Simulation summary

Compound & Case & Method & Remark & Result \\
\hline
the reaction chain-C6* → 2 CCC* on Si-terminated C54-TiSi2(111) & chain-C6: a chain of bare carbon atoms & RPBE//rev-vdW-DF2 & the surface itself rearranges; a much lower path may exist & forward activation barrier from the adsorbed reactant 1.81 eV \\
dissociation of adsorbed Ru(C$_2$H$_4$) into Ru* and C$_2$H$_4$* on Ru(0001) & - & optB88-vdW//rev-vdW-DF2 & the same calculation in rev-vdW-DF2 missed its lab check & forward activation barrier from the adsorbed reactant 0.51 eV \\
the reaction SiFI2* → SiI2* + F* on Ru/Si-terminated CsCl-type RuSi(110) & - & RPBE//rev-vdW-DF2 & - & forward activation barrier from the adsorbed reactant 1.18 eV \\
CHCC(C)CHCHC* → CCHCHC(C)CC* + H* on Ir(211) & - & rev-vdW-DF2 & this method missed its lab check & forward activation barrier from the adsorbed reactant 0.92 eV \\
surface dissociation step AlCl3* + * → AlCl2* + Cl* on Al/Co-terminated CoAl(110) & - & optB88-vdW//rev-vdW-DF2 & the same calculation in rev-vdW-DF2 missed its lab check; it probably has a faster way to split; DFT didn't follow the whole path & forward activation barrier from the adsorbed reactant 0.43 eV; TS energy vs. gas-phase reactant -1.53 eV \\
the reaction Al(N(CH3)2)(CH3)* → Al(N(CH3)2)* + CH3* on Al-terminated γ-TiAl(110) & - & r2SCAN+rVV10//rev-vdW-DF2 & the same calculation in rev-vdW-DF2 missed its lab check; only an estimate, as no saddle converged; the slab's lower magnetic state isn't used & forward activation barrier from the adsorbed reactant 1.04 eV \\
Cl-transfer step from adsorbed AlCl3 to the Mo(321) surface, AlCl3* → AlCl2* + Cl* & - & r2SCAN+rVV10//rev-vdW-DF2 & the same calculation in rev-vdW-DF2 missed its lab check; it probably has a faster way to split & forward activation barrier from the adsorbed reactant 0.13 eV; TS energy vs. gas-phase reactant -3.75 eV \\
hydrogen transfer from adsorbed CH$_3$CC to the Si-terminated (10-11) surface of hexagonal MoSi$_2$ to form adsorbed CH$_2$CC & - & rev-vdW-DF2 & this method missed its lab check & forward activation barrier from the adsorbed reactant 1.43 eV \\
reaction Rh(acac)(cod)* → Rh(cyclo[CH2CH2CHCHCH2CHCHCH])(acac)* + H* on Rh(111) & acac: acetylacetonate, cod: 1,5-cyclooctadiene & r2SCAN+rVV10//rev-vdW-DF2 & the same calculation in rev-vdW-DF2 missed its lab check; the slab's lower magnetic state isn't used & forward activation barrier from the adsorbed reactant 0.71 eV; TS energy vs. gas-phase reactant -2.67 eV \\
reaction NbCp(CO)* → Nb(CO)* + (Cp)* on Si-terminated NbSi2(10-12) & - & r2SCAN+rVV10//rev-vdW-DF2 & the same calculation in rev-vdW-DF2 missed its lab check; the surface itself rearranges; the barrier may be too low, as DFT didn't follow the whole path & forward activation barrier from the adsorbed reactant 3.06 eV \\
elementary step Ti(NH$_2$)Cl$_2$* → Ti(NH)Cl$_2$* + H* at the N/Ti-terminated (100) surface of TiN & - & RPBE//rev-vdW-DF2 & - & forward activation barrier from the adsorbed reactant 1.01 eV \\
CoO(Me-amd)* → Co(Me-amd)* + O* on Co(0001) & Me-amd: N,N'-dimethylacetamidinate & r2SCAN+rVV10//rev-vdW-DF2 & the same calculation in rev-vdW-DF2 missed its lab check; its magnetic state may differ from rev-vdW-DF2's & forward activation barrier from the adsorbed reactant 1.17 eV \\